optB88-vdW//r2SCAN+rVV10 run on bare W(110) surface, reaction Hf(OtBu)4 → C16H35HfO4* + H* (by C-H scission; Hf(OtBu)4 = tetrakis(tert-butoxo)hafnium) at a full inhibitor layer of butanethiol (bound by BuSH → C4H9S* + ½ H2; 6.1 per nm²), 1.48 nm² cell (remark: not checked against measurements; from a constrained structure, not a true saddle) finished: ΔE_TS (vs. separated reactants) = 5.86 eV, energy barrier with respect to the adsorbed state = 6.78 eV, change in transition-state energy on inhibition, inhibited minus uninhibited, most favourable site on each surface = 8.21 eV
transition-state theory on rev-vdW-DF2//r2SCAN+rVV10 run on bare Ru(0001) surface, reaction C7H18NSi* → CH2* + C6H16NSi* at a full inhibitor layer of (diethylamino)trimethylsilane (bound by SiMe3(NEt2) → SiC7H18N* + ½ H2; 1.9 per nm²), 1.57 nm² cell (remark: r2SCAN+rVV10 missed its lab check on layers' densities and losses; the products may lie far above their lowest places; with estimated vibrations) finished: log10 of the backward rate constant (s⁻¹) at 250 °C = 9.3
r2SCAN+rVV10 run on (101) surface of α-cristobalite SiO₂ with 4.9 Si–H bonds per nm², (cyclopentadienyl)tris(dimethylamido)hafnium adsorbed, 1.63 nm² cell (remark: not checked against measurements) finished: molecular E_ads, negative for exothermic adsorption = -0.64 eV
r2SCAN+rVV10 run on amorphous HfO₂ film surface with an areal OH density of 6.7/nm², reaction O-H* + LaCp3 → O-La(C5H5)2* + CpH (LaCp3 = tris(cyclopentadienyl)lanthanum) at a full inhibitor layer of butanethiol (bound by BuSH + OH* → C4H9S* + H2O; 3.3 per nm²), 1.19 nm² cell (remark: one patch of a glass that a learned potential made; the inhibitors move aside, over an unknown barrier) finished: Bader net atomic charge of the reacting O at the saddle point = -1.27 e, Bader net atomic charge of the reacting H at the saddle point = 0.40 e, Bader net atomic charge of the reacting La at the saddle point = 1.92 e, Bader net atomic charge of the reacting C at the saddle point = -0.20 e